Computed values

Sc3AlGaN5 (Cmcm, #63) was studied in r²SCAN, where its Al–neighbour distance averaged over the 6 closest atoms equals 2.151 Å.

Within GGA-PBE, Y2In2Sc4Al3GaN12 (C2, #5) is found to have an Al–neighbour distance averaged over the 6 closest atoms of 2.177 Å and a Ga–neighbour distance averaged over the 6 closest atoms of 2.251 Å.